{"compound": "reorganized amorphous Si₃N₄ surface with NH₂ and NH terminations after displacement of 2.6 NH₂ nm⁻² by Cl", "system": "1.16 nm² slab cell", "method": "r2SCAN+rVV10", "remark": "one patch of a glass that a learned potential made", "mean Bader charge (added Cl bonded to 1 Si) [e]": -0.79, "mean Cl-Si bond length (added Cl bonded to 1 Si) [Å]": 2.074}
{"compound": "hydroxylated monoclinic HfO₂(001) with 7.6×10¹⁴ bridging OH/cm², after adsorbing 1.9×10¹⁴ HF/cm²", "system": "1.05 nm² slab cell", "method": "r2SCAN+rVV10", "mean Bader charge (added F bonded to 1 Hf) [e]": -0.77, "mean F-Hf bond length (added F bonded to 1 Hf) [Å]": 1.993}
{"compound": "Si(100)-(2×1), with one H on each dimer atom, after replacing 0.8 H per nm² by Cl", "system": "1.18 nm² cell", "method": "r2SCAN+rVV10", "mean Bader charge (added Cl bonded to 1 Si) [e]": -0.78, "mean Cl-Si bond length (added Cl bonded to 1 Si) [Å]": 2.084}
{"compound": "hydroxylated α-Al₂O₃(0001) with 15.3 bridging OH/nm², after adsorption of 2.9 HCl/nm²", "system": "1.37 nm² slab cell", "method": "r2SCAN+rVV10", "mean Bader charge (added Cl bonded to 1 H) [e]": -0.60, "mean Cl-H bond length (added Cl bonded to 1 H) [Å]": 1.542}
{"compound": "O-covered Al(110) at a coverage of 2.2 O atoms/nm², starting from the clean surface", "system": "0.90 nm² slab cell", "method": "r2SCAN+rVV10", "mean Bader charge (added O bonded to 3 Al) [e]": -1.84, "mean O-Al bond length (added O bonded to 3 Al) [Å]": 1.835}
{"compound": "formerly bare AlN(10-10) after exchanging 2.2 N per nm² for Br at 3 Br per N", "system": "0.93 nm² slab cell", "method": "r2SCAN+rVV10", "mean Bader charge (added Br bonded to 2 Al) [e]": -0.82, "mean Br-Al bond length (added Br bonded to 2 Al) [Å]": 2.496}
{"compound": "previously adsorbate-free (-111) face of monoclinic-phase ZrO₂ in which 10.5 oxygen atoms per nm² have been exchanged for sulfur", "system": "1.33 nm² slab cell", "method": "r2SCAN+rVV10", "remark": "a rebuilt layer, which a real surface needn't reach", "mean Bader charge (added S bonded to 3 Zr) [e]": -1.09, "mean S-Zr bond length (added S bonded to 3 Zr) [Å]": 2.581}